{"compound": "epsilon-GaSe", "system": "Rh substitutional on Ga (site 1 of 2), sublattice concentration 1/16", "method": "MACE-MPA-0+D3(BJ) (machine-learned potential)", "substitution energy [eV]": 1.83}
{"compound": "W4MoC5", "space_group": "P-6m2", "system": "Ta substituting for W (site 1 of 2), 1 in 16", "method": "HSE06", "substitution energy [eV]": -0.12}
{"compound": "Ca3Ni2Ga3", "space_group": "P21/m", "system": "Sc substitutional on Ca (9-fold site), sublattice concentration 1/12", "method": "BEEF-vdW", "remark": "doubtful: it includes the strain energy of another functional's geometry", "substitution energy [eV]": -0.08}
{"compound": "NbCoSi", "space_group": "P4/nmm", "system": "In substitutional on Si, sublattice concentration 1/8", "method": "optB88-vdW", "remark": "doubtful: it includes the strain energy of another functional's geometry", "substitution energy [eV]": 3.02}
{"compound": "MgZnO2", "space_group": "Cmmm", "system": "Cl substituting for O (site 3 of 4), 1 in 12", "method": "HSE06", "substitution energy [eV]": 5.53}
{"compound": "BaAu3Si", "space_group": "P21/m", "system": "As substitutional on Si, sublattice concentration 1/6", "method": "MACE-MPA-0 (machine-learned potential)", "substitution energy [eV]": 0.19}
{"compound": "Mg3Zn5S5Se3", "space_group": "Pm", "system": "As substitutional on Se (site 3 of 3), sublattice concentration 1/6", "method": "r²SCAN", "substitution energy [eV]": 2.39}
{"compound": "D022 TiAl3", "system": "W substitutional on Ti, sublattice concentration 1/9", "method": "r2SCAN+SOC", "substitution energy [eV]": 0.80}
{"compound": "CaYPt4Sn2", "space_group": "P-6m2", "system": "Ag substitutional on Pt (next to 3 Ca, 4 Pt, 3 Sn and 1 Y), sublattice concentration 1/16", "method": "PET-OMAD-S (machine-learned potential)", "substitution energy [eV]": 0.87}
{"compound": "Mo4GaSe8", "space_group": "I-4m2", "system": "S substituting for Se (3-fold site), 1 in 16", "method": "AM05", "remark": "doubtful: it includes the strain energy of another functional's geometry", "substitution energy [eV]": -0.71}
{"compound": "Zr10IrSb5", "space_group": "C2", "system": "Sc substitutional on Zr (site 4 of 6), sublattice concentration 1/20", "method": "HSE06", "substitution energy [eV]": -0.10}
{"compound": "InGa6P3As4", "space_group": "R3m", "system": "Ge substitutional on Ga (site 1 of 6), sublattice concentration 1/18", "method": "BEEF-vdW", "remark": "doubtful: it includes the strain energy of another functional's geometry", "substitution energy [eV]": 1.40}
{"compound": "L12 Ni3Ge", "space_group": "Pm-3m", "system": "Nb substitutional on Ni, sublattice concentration 1/24", "method": "rev-vdW-DF2", "remark": "doubtful: it includes the strain energy of another functional's geometry", "substitution energy [eV]": 0.87}
{"compound": "Ag2CuAsO4", "space_group": "P1", "system": "Au substitutional on Ag (8-fold site), sublattice concentration 1/10", "method": "AM05", "remark": "doubtful: it includes the strain energy of another functional's geometry", "substitution energy [eV]": 1.05}
{"compound": "Ti2Co3Ni", "space_group": "R-3m", "system": "Hf substitutional on Ti, sublattice concentration 1/8", "method": "r²SCAN", "substitution energy [eV]": -2.41}
{"compound": "Ga3Al4As2Sb5", "space_group": "P1", "system": "In substitutional on Al (site 3 of 4), sublattice concentration 1/8", "method": "HSE06", "remark": "doubtful: it includes the strain energy of another functional's geometry", "substitution energy [eV]": 0.34}